DFT results

TlC2O2 (No. 12) was studied in r2SCAN+rVV10 (remark: without LO-TO splitting), where its top zone-centre optical mode equals 1798 1/cm.